hexagonal GST124 (R3̄m) was studied in r2SCAN+rVV10, where its ρ equals 6.33 g/cc, its energy relative to the most stable decomposition products equals 8 meV per atom and its energy of cohesion equals 2.91 eV/atom. As measured, GeSb2Te4 (R-3m) has a density of 6.467 g/cm³ (stable, layered, calculated from lattice parameters).